monoclinic MnAl2 in C2/c, monoclinic / DFT (r2SCAN) / shear modulus 72 GPa / E 173 GPa
tetragonal Co2NiAl4 in I4/mmm, tetragonal / DFT (r2SCAN) (remark: the magnetic order is undecided) / total magnetic moment per atom 0.0 μ_B/atom
MgAuInSe2 in P21/m / r2SCAN+rVV10 / total magnetic moment per atom 0.0 μ_B/atom
rhombohedral Zr5Co5Bi3 in R3m, rhombohedral / DFT (r2SCAN) / mass density 9.28 g/cc / energy relative to the most stable decomposition products 218 meV per atom / cohesive energy Ec 4.70 eV/atom / total density of states (TDOS) at EF 0.11 per eV per atom
hexagonal Zr3Ti3Cr6Ge5Si(21-30) in P-62m, hexagonal / DFT (r2SCAN) / surface energy per unit area 2.2 J/m^2
SrPtF6 in R-3m / DFT (r2SCAN) / shear modulus 25 GPa / E 66 GPa
Nb12CrMn3 in Fm-3 / DFT (r2SCAN) / mass density 8.02 g/cc / energy relative to the most stable decomposition products 23 meV per atom / cohesive energy Ec 5.64 eV/atom / total density of states (TDOS) at EF 0.65 per eV per atom
orthorhombic NbCrSn4 in F222, orthorhombic / DFT (r2SCAN) / B0 78 GPa
AlSiTe3 in P-31m / SCAN / formation energy -0.3 eV/atom
monoclinic Ti2O3(SO4) in C2/m, monoclinic / r2SCAN+rVV10 / total magnetic moment per atom 0.0 μ_B/atom
CNCl in Pmmn, (210) surface / DFT (r2SCAN) / surface energy per unit area 0.0 J/m^2
hexagonal iron (Fe) in P6_3/mmc, hexagonal / DFT (r2SCAN) / formation energy 0.1 eV/atom